DFT results

interstitial O at the coincidence interface of Si-terminated NiSi2(111) with O-terminated α-quartz SiO2(0001), most stable interstitial site, one solute atom per 0.88 nm², matched at 7:4 surface cells, rotated by 19.1°, SiO₂ strained by 2.4% and 2.4%
functional: r2SCAN
remark: not checked against measurements; an idealized interface, with no sites tried inside the SiO2; the partner has distorted; may depend strongly on the coverage
segregation energy from an interstitial site in bulk NiSi2 (negative if bound): -3.68 eV